Within r²SCAN+rVV10, GaAl2P3 (space group #9) is found to have a magnetization M of 0.00 μ_B/atom.